First-principles data

| Formula | Space group | System | Theory | Remark | Result |
|---|---|---|---|---|---|
| an α-In2Se3-type monolayer of Ga2S3 at the transition state of uniform polarization reversal | - | the polar form is taken with its fourfold metal below and sixfold above, doped by two symmetric gates, carriers at 300 K, atoms held fixed | PBEsol | not checked against measurements | electronic free energy relative to its polar form with 10×10¹³ holes per cm² 66.04 meV per 5-atom cell; electronic free energy relative to its polar form with 3×10¹³ holes per cm² 100.50 meV per 5-atom cell; electronic free energy relative to its polar form with 1×10¹³ holes per cm² 113.31 meV per 5-atom cell; electronic free energy relative to its polar form with no carriers 120.19 meV per 5-atom cell; electronic free energy relative to its polar form with 1×10¹³ electrons per cm² 121.78 meV per 5-atom cell; electronic free energy relative to its polar form with 3×10¹³ electrons per cm² 124.87 meV per 5-atom cell |
| a-GaZnO (Ga:Zn = 2:1) | - | O atom (bonded to 2 Ga and 2 Zn; to 2 Ga and 1 Zn without the defect; 2.82 Å from the defect) at an O vacancy (charge +2; the missing O was bonded to 2 Ga and 2 Zn; nearest metals Ga at 1.8 Å, Zn at 2.3 Å, Zn at 2.6 Å, Ga at 2.6 Å and Zn at 3.0 Å) | r2SCAN | such values missed their lab check; a learned potential made the glass; includes a lasting rearrangement of the glass | electric quadrupole coupling constant C_Q of the O-17 nucleus -2.91 MHz; electric field gradient asymmetry parameter 0.67 |
| coincidence interface of IrAl(110) with Ta-terminated WC-type TaN(0001) | - | near-coincidence 9:16 cell, rotated through 5.9°, TaN layer under -0.4% and -4.2% in-plane strain | PBEsol | not checked against measurements; an idealized interface; the partner is strained, as a thick film wouldn't be | W_sep for cleavage within the IrAl, interfacial IrAl layer left on the interface 4.01 J m⁻² |
| gas-phase dissociation SnEt2Cl2⁺ → SnEtCl2 + C2H5⁺ | - | - | ωB97M-V//ωB97X-D3(BJ) | not checked against measurements | dissociation energy at 0 K 1.59 eV |
| bare TiN(100) surface | - | reaction MoOCl4 → MoOCl3* + Cl* at a full inhibitor layer of butylphosphonic acid (bound by BuPO3H2 → PC4H10O3* + ½ H2; 5.6 per nm²), less one molecule per cell,, 1.78 nm² supercell, gas pressure 10 Pa | transition-state theory on rev-vdW-DF2//r²SCAN+rVV10 | not checked against measurements; each molecule is taken to wait as the bound ion; from a constrained structure, not a true saddle; its electronic state is in doubt; the adsorbed precursor is ionized, so this holds only at about one per cell; with estimated vibrations | log k (base 10, k in s⁻¹) for the surface reaction from the adsorbed state at 400 °C 4.9 |
| reaction RhCp(CO)2* + O* → Rh(cyclo[CCHCHCHCH])(CO)2* + OH* on Rh(111) | - | - | optB88-vdW//rev-vdW-DF2 | this method puts whole depositions too far uphill; a ligand is bound by another atom than usual | ΔrE for separately adsorbed species -0.40 eV |
| η-AuSn4 | Ccce | r2SCAN structure, axes c < a < b | PBEsol + Boltzmann transport with a constant mean free path | the same calculation in r2SCAN missed its lab check | 1/(e·abs(mean RH)) at 295 K 13.3 ×10²² cm⁻³; Hall mobility μH at 295 K per nanometer of mean free path 0.353 cm²/Vs |
| α-quartz silica | - | Zr–Na defect pair (Zr(Si)–Na(i)), charge +1, atom: Na with 6 O at 2.19 to 2.56 Å and 2 Si at 2.82 to 2.84 Å, part of the defect | PBEsol ΔSCF on r²SCAN geometries | such values missed their lab check, which had only other elements | Na 1s XPS chemical shift vs. interstitial Na (q = +1) -0.17 eV |